First-principles data

[PBEsol] Zn2Pb6S3Se5 (Pm, no. 6): directional harmonic mean hole mass ⟨1/mh*⟩⁻¹ = 0.487 mₑ